Computed values

compound & case & functional & remark & result \\
\hline
glassy Si–N–O (36.4 at.% Si, 18.2 at.% N and 45.5 at.% O) & interstitial copper atom (Cuᵢ) & HSE06 hybrid DFT & this method missed its lab check in oxides; a learned potential made the glass; HSE06 spreads holes too much in silica & standard deviation over sites of the vertical level above valence band (charge +2 to +1) 0.41 eV; standard deviation over sites of the vertical level above valence band (charge 0 to +1) 1.17 eV; standard deviation over sites of the vertical level above valence band (charge 0 to -1) 0.99 eV; standard deviation over sites of the vertical level above valence band (charge -1 to 0) 0.59 eV \\
glassy B-H-N (35 at.% H and 26 at.% N, balance B, 1.960 g/cc) & - & r2SCAN+rVV10 & a learned potential made the glass & Cahill-Pohl minimum thermal conductivity at 300 K 1.9 W/(m K); Cahill-Pohl minimum thermal conductivity at high temperature 3.2 W/(m K); longitudinal speed of sound 9.73 km/s; transverse speed of sound 5.46 km/s \\
melt-quenched amorphous W₀.₆₄Si₀.₃₆ & - & r2SCAN meta-GGA & a learned potential made the glass & density 14.1 g/cm³ \\
glassy Ge₀.₂₈Te₀.₄₅Se₀.₁S₀.₁₇ & - & r2SCAN+rVV10 & a learned potential made the glass & harmonic heat capacity (100 K) 0.192 J/(g K); harmonic heat capacity (150 K) 0.226 J/(g K); harmonic heat capacity (200 K) 0.243 J/(g K); harmonic heat capacity (250 K) 0.253 J/(g K); harmonic heat capacity (300 K) 0.259 J/(g K); harmonic heat capacity (400 K) 0.265 J/(g K) \\